DFT results

compound, space group, system, theory, remark, result
Mo2HfSi2C5, P3m1, -, LDA, -, DOS near EF (about ±0.2 eV) 0.360 states/eV per atom
ZnLaSbN, R3m, constrained to the LaZnAsN lattice, r2SCAN, -, mean NN distance 2.174 angstrom; average nearest-neighbor distance at the 3-coordinate Sb site 2.601 angstrom
AlRh2Mg, Fm-3m, -, r2SCAN, -, bulk modulus B0 174 GPa
Hg3CdMgS5, R3m, -, SevenNet-l3i5+D3(BJ) (machine-learned potential), -, formation energy from the elements -0.55 eV atom⁻¹
AlV2, Cmcm, -, HISS, -, lowest ω_opt(Γ) (< 0 if imaginary) -152.6 cm⁻¹
MgPbSSe, P4/mmm, on the lattice of MgCdSSe, PBEsol, -, DOS near EF (about ±0.2 eV) 0.043 states/eV per atom
AlGaSr2, R3m, -, rVV10, -, calculated density 3.222 g/cm^3; mean NN distance 2.985 angstrom; cell parameter a 4.413 angstrom; unit-cell edge length c 24.93 angstrom; average nearest-neighbor distance at the 6-coordinate Sr site 3.438 angstrom
CMo2, P-3m1, -, OFR2, -, DOS near EF (about ±0.4 eV) 0.536 states/eV per atom
CuAl2-type NiTa2, I4/mcm, -, EAM (force field), without LO-TO splitting, highest phonon wavenumber at q = 0 (without LO–TO splitting) 301 cm⁻¹
Ga4Mn, Pnnm, -, SevenNet-0 (machine-learned potential), not the ground state, lowest ω_opt(Γ) (< 0 if imaginary) -66.95 cm⁻¹
HgCdS2, Pmc21, -, r2SCAN+D3(BJ)-ATM, -, theoretical band gap 0.72 eV
Zn3Ag2CuPd6, P-1, -, SG4, -, volume 14.4 Å^3/atom